Crystal; Symmetry; Case; Theory; Remark; Result
RhScSe; F-43m, cubic; -; MS2; -; volume per atom 18 Å^3/atom
Al4AsP3; P3m1, trigonal; -; HSE06 hybrid DFT; -; calculated bandgap energy 2.5 eV
Cu3AsTe4; I-42m; -2% uniaxial strain along [100]; HSE06 hybrid DFT; -; calculated bandgap energy 0.0 eV
Zn2Pb2S3Se; R3m, rhombohedral; -; B1WC; -; calculated bandgap energy 1.4 eV
ZnSrO2; R-3m, rhombohedral; +2.4% biaxial strain in the (0001) plane; PBEsol+D3(BJ); -; "E_strain 5.563 meV atom⁻¹; mean in-plane stress σ∥ (positive = tensile) 2.128 GPa"
Au2CaSi2; I4/mmm, tetragonal; on the lattice of CaAu2Ge2; HISS; -; lowest q = 0 optical phonon frequency ν_opt (minus sign if imaginary) 30.14 cm-1
NbHf2ZrN4; P4/mmm, tetragonal; -; SevenNet-0 (machine-learned potential); without LO-TO splitting; highest-frequency Γ mode without LO–TO splitting 528 cm-1
Mg3Ga2O6; R3m; -1.6% biaxial strain in the (0001) plane; GGA-PBEsol; without LO-TO splitting; highest-frequency Γ mode without LO–TO splitting 689 cm-1
SnTe; P42/mmc, tetragonal; -; GGA-PBEsol; doubtful; average band velocity magnitude at EF 5.930 10⁵ m/s
TaLaBa2O6; R-3, rhombohedral; -1% biaxial strain in the (0001) plane; GGA-PBEsol; -; volume per atom 16 Å^3/atom
Al2Be2Si2P3N3; P1, triclinic; -; optPBE-vdW; -; ΔE_mix vs. Cc BeAlSiN3 and Cc BeAlSiP3 262.2 meV atom⁻¹
CsK2RbAu2P2; Pm; -1% biaxial strain in the (001) plane; GGA-PBEsol; -; volume per atom 30 Å^3/atom